Simulation summary

With LAK on r²SCAN geometries, we obtain for a Ga atom (bonded to 4 O; 3.38 Å from the defect) at an O vacancy holding one H (charge +1; as H on metal; the missing O was bonded to 2 Ga and 1 Zn; nearest metals Ga at 1.5 Å, Ga at 2.1 Å, Zn at 2.3 Å, Ga at 3.3 Å and Ga at 3.4 Å) in amorphous GaZnO_x (Ga/Zn = 1/1) (remark: such values missed their lab check; a learned potential made the glass; the sign means little, as η is near 1) a ⁷¹Ga quadrupolar coupling constant C_Q of 12.1 MHz.
With HSE06 on r²SCAN geometries, we obtain for a Ga atom (bonded to 5 O; 2.38 Å from the defect) at interstitial H (charge +1; as a hydroxyl; nearest metals Ga at 2.4 Å, In at 2.6 Å, In at 2.8 Å, In at 2.9 Å and Zn at 3.2 Å) in amorphous InGaZnO_x (In/Ga/Zn molar ratio 10/1/1) (remark: such values missed their lab check; a learned potential made the glass; includes a lasting rearrangement of the glass) a ⁷¹Ga quadrupolar coupling constant C_Q of 13.8 MHz.
With LAK on r²SCAN geometries, we obtain for a Ga atom (bonded to 4 O; 2.68 Å from the defect) at interstitial H (charge -1; as a hydroxyl; nearest metals Ga at 2.4 Å, Ga at 2.6 Å, Ga at 2.7 Å, Ga at 2.7 Å and Ga at 2.8 Å) in amorphous InGaO_x (In/Ga = 1/5) (remark: such values missed their lab check; a learned potential made the glass; metals trap two of the electrons, and in HSE06 such forms are almost never as stable as charge +1) a ⁷¹Ga quadrupolar coupling constant C_Q of 18.0 MHz.
With r2SCAN, we obtain for a Ga atom (bonded to 4 O; 3.26 Å from the defect) at interstitial H (charge -1; as H on metal; nearest metals Ga at 1.7 Å, Zn at 1.7 Å, Zn at 2.7 Å, Ga at 3.3 Å and Ga at 3.3 Å) in amorphous InGaZnO4 (remark: such values missed their lab check; a learned potential made the glass; usually not the lowest form at this charge; includes a lasting rearrangement of the glass) a ⁷¹Ga quadrupolar coupling constant C_Q of 10.0 MHz and an EFG tensor asymmetry of 0.73.
Calculations on a Ga atom (with a share of the trapped electrons; neighbours O at 1.84, 1.92 and 1.98 Å; nearest metal Ga at 2.40 Å; 1.66 Å from the defect) at an O vacancy holding one H (charge -1; as H on metal; the missing O was bonded to 3 Ga; nearest metals Ga at 1.6 Å, Ga at 1.7 Å, Ga at 2.1 Å, Ga at 3.2 Å and Ga at 3.6 Å) in amorphous GaZnO_x (Ga/Zn = 5/1) with r2SCAN (remark: such values missed their lab check; a learned potential made the glass; metals trap two of the electrons) yield a ⁷¹Ga quadrupolar coupling constant C_Q of -27.6 MHz and an EFG tensor asymmetry of 0.65.
Calculations on a Ga atom (bonded to 5 O at 1.83 to 2.08 Å) in amorphous GaZnO_x (Ga/Zn = 2/1) (no defects, quench #3) with r²SCAN with semicore states (remark: such values missed their lab check; a learned potential made the glass) yield a ⁷¹Ga quadrupolar coupling constant C_Q of -18.6 MHz.
With LAK on r²SCAN geometries, we obtain for a Ga atom (bonded to 5 O at 1.92 to 1.98 Å) in amorphous InGaO_x (In/Ga = 2/1) (no defects, quench #8) (remark: such values missed their lab check; a learned potential made the glass) a ⁷¹Ga quadrupolar coupling constant C_Q of 20.3 MHz.
With LAK on r²SCAN geometries, we obtain for a Ga atom (bonded to 5 O at 1.85 to 2.04 Å) in amorphous InGaZnO_x (In/Ga/Zn molar ratio 3/2/1) (no defects, quench #3) (remark: such values missed their lab check; a learned potential made the glass) a ⁷¹Ga quadrupolar coupling constant C_Q of 10.1 MHz.
With LAK on r²SCAN geometries, we obtain for a Ga atom (bonded to 4 O at 1.84 to 1.89 Å) (the lower in coupling of 2 such) in amorphous Ga2O3 (defect-free, quenched sample 7) (remark: such values missed their lab check; a learned potential made the glass) a ⁷¹Ga quadrupolar coupling constant C_Q of -5.3 MHz.
Calculations on a Ga atom (bonded to 5 O; 3.58 Å from the defect) at an O vacancy (charge +2; the missing O was bonded to 2 In and 1 Ga; nearest metals In at 2.3 Å, Ga at 2.7 Å, In at 2.8 Å, Ga at 3.1 Å and Ga at 3.3 Å) in amorphous InGaZnO_x (In/Ga/Zn molar ratio 1/4/1) with LAK on r²SCAN geometries (remark: such values missed their lab check; a learned potential made the glass; the sign means little, as η is near 1) yield a ⁷¹Ga quadrupolar coupling constant C_Q of 15.0 MHz.
With r2SCAN, we obtain for a Ga atom (bonded to 5 O; 3.03 Å from the defect) at interstitial H (charge -1; as a hydroxyl; nearest metals Zn at 2.6 Å, Zn at 2.7 Å, In at 2.7 Å, Ga at 3.0 Å and Zn at 3.2 Å) in amorphous In-Ga-Zn oxide (In:Ga:Zn = 2:1:2) (remark: such values missed their lab check; a learned potential made the glass; it may ionize in a larger cell; metals trap two of the electrons, and in HSE06 such forms are almost never as stable as charge +1; includes a lasting rearrangement of the glass) a ⁷¹Ga quadrupolar coupling constant C_Q of -12.2 MHz and an EFG tensor asymmetry of 0.62.
Calculations on a Ga atom (bonded to 4 O; 3.81 Å from the defect) at interstitial H (charge -1; as a hydroxyl; nearest metals Ga at 2.5 Å, Zn at 2.7 Å, Ga at 2.8 Å, Zn at 2.9 Å and In at 2.9 Å) in amorphous InGaZnO_x (In/Ga/Zn molar ratio 1/3/6) with HSE06 on r²SCAN geometries (remark: such values missed their lab check; a learned potential made the glass; metals trap two of the electrons, and in HSE06 such forms are almost never as stable as charge +1; includes a lasting rearrangement of the glass) yield a ⁷¹Ga quadrupolar coupling constant C_Q of 12.7 MHz.
With r2SCAN, we obtain for a Ga atom (bonded to 4 O; 3.48 Å from the defect) at an O vacancy holding one H (charge +1; as H on metal; the missing O was bonded to 1 In and 2 Ga; nearest metals Ga at 1.8 Å, Ga at 2.2 Å, In at 3.3 Å, In at 3.4 Å and Ga at 3.5 Å) in amorphous InGaZnO_x (In/Ga/Zn molar ratio 1/2/1) (remark: such values missed their lab check; a learned potential made the glass) a ⁷¹Ga quadrupolar coupling constant C_Q of -13.3 MHz and an EFG tensor asymmetry of 0.34.
Calculations on a Ga atom (bonded to 5 O; 3.05 Å from the defect) at an O vacancy holding two H (charge +2; as one H on metal and a hydroxyl; the missing O was bonded to 3 Ga; nearest metals Ga at 2.0 Å, Ga at 2.1 Å, Ga at 2.3 Å, Ga at 2.8 Å and Ga at 3.1 Å) in amorphous InGaO_x (In/Ga = 1/2) with r2SCAN (remark: such values missed their lab check; a learned potential made the glass) yield a ⁷¹Ga quadrupolar coupling constant C_Q of -10.9 MHz and an EFG tensor asymmetry of 0.73.
Calculations on a Ga atom (bonded to 4 O; 3.82 Å from the defect) at an O vacancy (charge 0; the missing O was bonded to 3 In; nearest metals In at 1.7 Å, In at 1.9 Å, In at 2.0 Å, In at 3.6 Å and Zn at 3.7 Å) in amorphous In-Ga-Zn oxide (In:Ga:Zn = 3:1:1) with LAK on r²SCAN geometries (remark: such values missed their lab check; a learned potential made the glass) yield a ⁷¹Ga quadrupolar coupling constant C_Q of 21.1 MHz.
Calculations on a Ga atom (bonded to 5 O; to 4 O without the defect; 3.47 Å from the defect) at an O vacancy holding two H (charge 0; as two H on metals; the missing O was bonded to 4 Zn; nearest metals Zn at 1.9 Å, Zn at 1.9 Å, Zn at 1.9 Å, Zn at 2.2 Å and Ga at 3.5 Å) in amorphous InGaZnO_x (In/Ga/Zn molar ratio 5/1/6) with r2SCAN (remark: such values missed their lab check; a learned potential made the glass) yield a ⁷¹Ga quadrupolar coupling constant C_Q of -12.8 MHz and an EFG tensor asymmetry of 0.83.
With r2SCAN, we obtain for a Ga atom (bonded to 4 O; 2.92 Å from the defect) at interstitial H (charge +1; as a hydroxyl; nearest metals Zn at 2.3 Å, Zn at 2.3 Å, Zn at 2.4 Å, Zn at 2.6 Å and Zn at 2.9 Å) in amorphous Ga-Zn oxide (Ga:Zn = 1:5) (remark: such values missed their lab check; a learned potential made the glass) a ⁷¹Ga quadrupolar coupling constant C_Q of 15.4 MHz and an EFG tensor asymmetry of 0.16.
Calculations on a Ga atom (bonded to 4 O; 3.95 Å from the defect) at an O vacancy (charge 0; the missing O was bonded to 2 In, 1 Ga and 1 Zn; nearest metals Zn at 1.7 Å, Ga at 2.0 Å, In at 2.4 Å, In at 2.6 Å and Ga at 3.2 Å) in amorphous In-Ga-Zn oxide (In:Ga:Zn = 4:1:1) with r2SCAN (remark: such values missed their lab check; a learned potential made the glass) yield a ⁷¹Ga quadrupolar coupling constant C_Q of 8.9 MHz and an EFG tensor asymmetry of 0.84.
Calculations on a Ga atom (with a share of the trapped electrons; neighbours O at 1.86, 1.88 and 1.89 Å; nearest metal In at 2.74 Å; 1.31 Å from the defect) at an O vacancy with one H 3.6 Å away (charge -1; as H on metal; the missing O was bonded to 3 In and 1 Ga; the metals nearest to the vacant site are Ga at 1.3 Å, In at 1.7 Å, In at 2.6 Å, In at 2.6 Å and In at 3.7 Å) in amorphous In-Ga oxide (In:Ga = 3:1) with HSE06 on r²SCAN geometries (remark: such values missed their lab check; a learned potential made the glass; metals trap two of the electrons, and in HSE06 such forms are almost never as stable as charge +1) yield a ⁷¹Ga quadrupolar coupling constant C_Q of 36.4 MHz and an EFG tensor asymmetry of 0.34.
With r2SCAN, we obtain for a Ga atom (bonded to 4 O; 2.45 Å from the defect) at interstitial H (charge -1; as a hydroxyl; nearest metals Ga at 2.4 Å, Ga at 2.5 Å, In at 2.6 Å, Ga at 2.8 Å and In at 3.2 Å) in amorphous InGaZnO_x (In/Ga/Zn molar ratio 2/3/1) (remark: such values missed their lab check; a learned potential made the glass; the structure isn't a minimum in HSE06; metals trap two of the electrons, and in HSE06 such forms are almost never as stable as charge +1) a ⁷¹Ga quadrupolar coupling constant C_Q of 19.9 MHz and an EFG tensor asymmetry of 0.15.
With LAK on r²SCAN geometries, we obtain for a Ga atom (bonded to 4 O; 3.73 Å from the defect) at an O vacancy (charge +2; the missing O was bonded to 1 In and 2 Zn; nearest metals Zn at 1.9 Å, Zn at 2.2 Å, Zn at 2.6 Å, In at 3.0 Å and In at 3.4 Å) in amorphous In-Ga-Zn oxide (In:Ga:Zn = 1:1:4) (remark: such values missed their lab check; a learned potential made the glass) a ⁷¹Ga quadrupolar coupling constant C_Q of 15.1 MHz.
With r2SCAN, we obtain for a Ga atom (bonded to 4 O; to 6 O without the defect; 2.25 Å from the defect) at an O vacancy with one H 2.5 Å away (charge -1; as H on metal; the missing O was bonded to 2 In, 1 Ga and 1 Zn; the metals nearest to the vacant site are In at 1.8 Å, In at 1.9 Å, Ga at 2.3 Å, Zn at 2.5 Å and Zn at 3.7 Å) in amorphous In-Ga-Zn oxide (In:Ga:Zn = 1:3:2) (remark: such values missed their lab check; a learned potential made the glass; metals trap two of the electrons, and in HSE06 such forms are almost never as stable as charge +1) a ⁷¹Ga quadrupolar coupling constant C_Q of 29.8 MHz and an EFG tensor asymmetry of 0.04.
With HSE06 on r²SCAN geometries, we obtain for a Ga atom (bonded to 4 O; 3.72 Å from the defect) at interstitial H (charge -1; as H on metal; nearest metals In at 1.8 Å, In at 2.0 Å, Ga at 3.1 Å, Ga at 3.5 Å and Ga at 3.7 Å) in amorphous InGaO_x (In/Ga = 1/1) (remark: such values missed their lab check; a learned potential made the glass; usually not the lowest form at this charge) a ⁷¹Ga quadrupolar coupling constant C_Q of -15.1 MHz.